{"compound": "underdense amorphous InGaZnO₄ of density 5.53 g/cm³", "system": "O atom (bonded to 1 Ga and 2 Zn at 1.79 to 1.99 Å), quenched sample no. 3, free of defects", "method": "r2SCAN", "remark": "such values missed their lab check; a learned potential made the glass", "quadrupole coupling C_Q of ¹⁷O [MHz]": 4.90, "field-gradient asymmetry η": 0.70}